First-principles data

gamma-nickel(II) orthosilicate, gap: HSE06, wavelength: 589, thickness: 500
functional: r²SCAN+U with independent particles and HSE06's gap
absorption coefficient at 589 nm: 0.00 per μm
photovoltaic efficiency limit for an absorber thickness of 500 nm: 0.0 %
ε∞ (IPA): 3.59
Vd: 44.4